- a Se vacancy with added Cl near the interface of amorphous HfO2 on monolayer WSe2, 1.6 Å into the monolayer WSe2 from interface 1: TASK (remark: one site in one model; a metastable level in HSE06; the same calculation in HSE06 missed its lab check) CTL (+1/0) referenced to the VBM of single-layer WSe2 1.12 eV
- O vacancy near the interface of amorphous Al2O3 on monolayer WSe2, distance to interface 2 = 5.5 Å, in a-Al2O3, Al coordination number 3: r2SCAN+rVV10 (remark: one site in one model; one charge is only metastable; includes a wider rearrangement of the stack; an unsure charge correction; a lower structure may be missing; the same calculation in HSE06 missed its lab check) CTL (+2/+1) referenced to the VBM of single-layer WSe2 1.63 eV
- Se vacancy with added F near the interface of h-BN on monolayer WSe2, 1.6 Å from interface 1 in monolayer WSe2: HISS (remark: one site in one model; includes a wider rearrangement of the stack; the same calculation in HSE06 missed its lab check) CTL (+1/0) referenced to the VBM of single-layer WSe2 0.71 eV, CTL (0/-1) referenced to the VBM of single-layer WSe2 1.77 eV